Computed values

With PBEsol, we obtain for NbNi2 (P6/mmm) a formation energy of -0.17 eV per atom.

Calculations on trigonal BaLaCu₂Sb₂ (P3̄m1) with PBEsol yield a formation energy of -0.76 eV per atom.

Calculations on orthorhombic Cr₃Co₆In₂Ga (Immm) with HSE06 (remark: doubtful) yield a formation energy of 0.03 eV per atom.

Calculations on orthorhombic Fe₉ZnCd₂ (Cmmm) with r2SCAN (remark: doubtful: it includes the strain energy of another functional's geometry) yield a formation energy of 0.35 eV per atom.

With r2SCAN+D3(BJ)-ATM, we obtain for tetragonal SrTaO₃ (P4/mbm) a formation energy of -3.16 eV per atom.

Calculations on cubic HfTaMo₂ (Fm3̄m) with SCAN yield a formation energy of -0.09 eV per atom.

With MS-PBEl, we obtain for orthorhombic Zn₄S₂SeTe (Amm2) a formation energy of -0.59 eV per atom.

With PBEsol, we obtain for monoclinic MgAuGaSe₃ (Cm) a formation energy of -0.57 eV per atom.

With optPBE-vdW, we obtain for monoclinic W₂SnSe₅Te (Cm) a formation energy of -0.24 eV per atom.

With r2SCAN, we obtain for orthorhombic YSc₄GaN₆ (Pmmm) a formation energy of -1.74 eV per atom.

Calculations on orthorhombic NiPdAgIn (Pmmm) with PBEsol yield a formation energy of -0.19 eV per atom.

Calculations on monoclinic Cs₂OsO₂Br₄ (C2/m) with PBEsol yield a formation energy of -1.27 eV per atom.